Computed values

MoN2Ta [P-3m1, trigonal] was studied in SevenNet-l3i5 (machine-learned potential), where its formation energy per atom equals -0.54 eV atom⁻¹. Within rSCAN, BC2Hf3 [I4/mmm, tetragonal] (remark: doubtful: it includes the strain energy of another functional's geometry) is found to have a formation energy per atom of -0.94 eV atom⁻¹.